Calculated properties

Calculations on NiWS₄ in P2/c, #13 with r2SCAN meta-GGA yield an average distance from the S site to its 3 nearest neighbors of 2.335 Å.
Calculations on NbWS4 in C2/m with r2SCAN+rVV10 yield an average distance from the S site to its 3 nearest neighbors of 2.446 Å.
Calculations on ordered SbSI₀.₇₅Cl₀.₂₅ in Cm, #8 with r2SCAN+D3(BJ) yield an average distance from the S site to its 3 nearest neighbors of 2.671 Å.
With r2SCAN meta-GGA, we obtain for Sc₂S₂O₆ClF in Pm, #6 an average distance from the S site to its 3 nearest neighbors of 1.544 Å.
With HSE06+D3, we obtain for bismuth sulfobromide (BiSBr) in P2₁/m, #11 an average distance from the S site to its 3 nearest neighbors of 2.695 Å.
With r2SCAN+D3(BJ), we obtain for ordered Al₀.₅Ga₀.₅S in Cm, #8 an average distance from the S site to its 3 nearest neighbors of 2.330 Å.
With GGA-PBEsol, we obtain for TaAsS in P2₁/c, #14 an average distance from the S site to its 3 nearest neighbors of 2.444 Å.
With r2SCAN meta-GGA, we obtain for BaPdS₂O₆ in C2/c, #15 an average distance from the S site to its 3 nearest neighbors of 1.550 Å.
Calculations on PdGeS₄ in P2/m, #10 with r2SCAN+rVV10 yield an average distance from the S site to its 3 nearest neighbors of 2.390 Å.